First-principles data

At the r2SCAN+U+rVV10 level, the (100) facet of copper titanium oxide Cu2Ti3O8 (No. 12) shows a surface energy γ of 0.7 J/m².

According to r2SCAN, the (012) facet of zinc gallium tin arsenide Zn5Ga16Sn3As24 (No. 3) has a surface energy γ of 0.8 J/m².

According to r2SCAN, a (10-14)-oriented GeSi surface (No. 166) has a surface energy γ of 1.3 J/m².

According to r2SCAN+rVV10, the (210) facet of cesium sodium bismuth chloride Cs2NaBiCl6 (No. 225) has a surface energy γ of 0.3 J/m².

According to r2SCAN, a (103)-oriented inverse spinel Al2NiO4 surface (No. 74) has a surface energy γ of 1.9 J/m².

According to r2SCAN+rVV10, a (10-10)-oriented hexagonal Mg3BN3 surface has a surface energy γ of 1.2 J/m².

According to r2SCAN, the (010) facet of zirconium hydride Zr3H5 (No. 12) has a surface energy γ of 1.5 J/m².

At the r2SCAN level, the (110) facet of vanadium oxide VO2 (No. 14) shows a surface energy γ of 0.6 J/m².

According to r2SCAN+rVV10, the (331) surface of In7GaP8 (F-43m) (remark: may be polar) has a surface energy γ of 1.0 J/m².

According to r2SCAN, a (112)-oriented intermetallic Ni2TiSn surface (No. 123) (treated as non-magnetic) has a surface energy γ of 1.4 J/m².

At the r2SCAN level, a (001)-oriented Zn16Mg16Te31S surface (No. 35) shows a surface energy γ of 0.5 J/m².

According to r2SCAN, a (011)-oriented La23RuO48 surface (No. 6) (remark: perhaps lowered by a distortion) has a surface energy γ of 0.8 J/m².

At the r2SCAN level, a (100)-oriented delta-Y2Si2O7 surface (No. 62) shows a surface energy γ of 1.1 J/m².

According to r2SCAN, a (131)-oriented orthorhombic Ta2ZnO6 surface has a surface energy γ of 1.1 J/m².

According to r2SCAN, the (310) surface of NiBe (Pm-3m) (no spin) has a surface energy γ of 2.8 J/m².

According to r2SCAN, the (211) facet of thallium niobium oxide TlNbO3 (No. 38) has a surface energy γ of 0.5 J/m².

At the r2SCAN+rVV10 level, the (121) facet of rubidium technetium oxide RbTcO4 (No. 60) shows a surface energy γ of 0.2 J/m².

According to r2SCAN, the (10-11) facet of bismuth zinc tantalum oxide Bi3Zn2Ta3O14 (No. 166) has a surface energy γ of 0.8 J/m².

According to r2SCAN, the (01-12) surface of Y2Mo3O12 (R-3c) has a surface energy γ of 0.4 J/m².

At the r2SCAN level, the (10-14) facet of aluminum titanium oxide AlTiO3 (No. 155) shows a surface energy γ of 1.5 J/m².

According to r2SCAN, the (2-1-12) facet of lanthanum titanium tantalum oxide LaTiTaO6 (No. 149) has a surface energy γ of 1.1 J/m².

According to PBEsol, the (10-16) surface of VNi2Be (P63/mmc) (no spin) has a surface energy γ of 2.8 J/m².

According to r2SCAN, the (331) surface of cubic BaF2 (Fm-3m) has a surface energy γ of 0.5 J/m². As measured, BaF2 (Fm-3m) has a surface energy of 0.28 J/m² (single crystal, solid-vapour).

According to r2SCAN, the (210) surface of Ba3NTe (Pm-3m) (remark: perhaps lowered by a distortion) has a surface energy γ of 0.2 J/m².